monoclinic ordered LiTe0.5S0.5 in Cm by PET-OMat-S (machine-learned potential) (remark: doubtful: the cell and its end members may not have kept one structure) -> energy of mixing from LiS and LiTe in the P-1 structure 33.82 meV/atom